We ran an optimally tuned hybrid (PBE-based) on AgLiF₂ (R-3m, #166) and found that its tuned amount of Fock exchange in the short range is 34.1 % and its position variance ⟨r²⟩ − ⟨r⟩² of the tuning Wannier function is 0.93 Å².

When the (110) face of Th₃Tb (Pm-3m, #221) is calculated with r²SCAN, the γ_surf is 1.18 J m-2.

When W₁₀O₂₉ (P2/m, #10) is calculated with r²SCAN, the rigidity modulus is 73 GPa and the Young modulus is 192 GPa.

We ran r2SCAN+rVV10 on the (0001) face of MnCu₄Te₄ (P-3m1, #164) and found that its work function Φ is 5.07 eV.